Ir substituting for Ta in D022 TaPd3 in I4/mmm (1 in 9) was studied in HSE06, where its DOS near E$_F$ (about ±0.4 eV) equals 0.320 states/eV per atom.